MoGe2C3 (P3m1), on the lattice of MoSi2C3 | WC | density of states within about 0.2 eV of the Fermi level: 0.189 states/eV per atom
Zr6RuIn2 (P-62m) | r²SCAN | density of states within about 0.2 eV of the Fermi level: 1.121 states/eV per atom
ZnLu$_{2}$Mg (Fm$\bar{3}$m, #225) | r²SCAN | density of states within about 0.2 eV of the Fermi level: 0.782 states/eV per atom | mean Fermi velocity: 3.600 10⁵ m/s | Drude plasma energy (mean over directions): 3.592 eV | resistivity times mean free path, ρλ (mean over directions): 17.18 10⁻¹⁶ Ω m²
NiNbTi$_{2}$ (P4/mmm, #123) | LDA | density of states within about 0.2 eV of the Fermi level: 1.003 states/eV per atom | mean Fermi velocity: 3.197 10⁵ m/s
SnInAu$_{2}$ (Pm, #6) | HSEsol | density of states within about 0.2 eV of the Fermi level: 0.290 states/eV per atom | mean Fermi velocity: 11.74 10⁵ m/s
AlRh$_{2}$B$_{2}$ (I4/mmm, #139) | r²SCAN | density of states within about 0.2 eV of the Fermi level: 0.331 states/eV per atom | Drude plasma energy (mean over directions): 4.214 eV | Drude plasma energy (in the basal plane): 4.761 eV | Drude plasma energy (along c): 2.815 eV | resistivity times mean free path, ρλ (mean over directions): 13.70 10⁻¹⁶ Ω m² | resistivity times mean free path, ρλ (in the basal plane): 10.68 10⁻¹⁶ Ω m²
NiCoO2 (R-3m), +3.6% biaxial strain in the (0001) plane | LDA | density of states within about 0.2 eV of the Fermi level: 0.538 states/eV per atom | mean Fermi velocity: 2.023 10⁵ m/s | energy relative to the unstrained cell: 22.94 meV/atom | mean in-plane stress, positive in tension: 10.71 GPa
CuAgSi (F$\bar{4}$3m, #216) | PBEsol | density of states within about 0.2 eV of the Fermi level: 0.374 states/eV per atom | mean Fermi velocity: 10.89 10⁵ m/s | shear modulus (Hill average): 30.26 GPa | Young's modulus (Hill average): 83.56 GPa | elastic constant C11: 150.4 GPa | elastic constant C12: 99.90 GPa
W$_{2}$TiCN$_{2}$ (Cm, #8) | PBEsol | density of states within about 0.2 eV of the Fermi level: 0.116 states/eV per atom | shear modulus (Hill average): 271.0 GPa | Young's modulus (Hill average): 654.2 GPa | Drude plasma energy (mean over directions): 1.669 eV | resistivity times mean free path, ρλ (mean over directions): 70.84 10⁻¹⁶ Ω m² | Poisson's ratio (Hill average): 0.207
Ti$_{3}$Si (Pm$\bar{3}$n, #223) | PBEsol+SOC | density of states within about 0.2 eV of the Fermi level: 1.468 states/eV per atom
Zr2MoPd (P4/mmm) | rev-vdW-DF2 | density of states within about 0.2 eV of the Fermi level: 0.651 states/eV per atom | mean Fermi velocity: 3.669 10⁵ m/s
InNb$_{6}$Ta (Pm$\bar{3}$, #200) | WC | density of states within about 0.2 eV of the Fermi level: 0.953 states/eV per atom